First-principles data

the In-W compound InW₃ (Fm3̄m) was studied in GGA-PBE (remark: doubtful: the cell and its end members may not have kept one structure), where its mixing energy relative to W and In in the Im3̄m structure equals 607.4 meV per atom.